Computed values

With RPBE + transition-state theory with a kT/h prefactor, we obtain for a normal Si-Si bond close to the Si(001)/SiO2 interface in model 3 (1.6 Å into the Si from interface 1, total charge 0, reaction: Si-Si + H2S → Si-SH + H-Si) (remark: one path at one site in one model; an end point may not be fully relaxed; more than one step, with one saddle converged; the products have a lower arrangement; not checked against measurements) a log10(k_reverse [s⁻¹]) at 125 °C, incl. ZPE of 1.2 and a log10(k_reverse [s⁻¹]) at 400 °C, incl. ZPE of 6.2.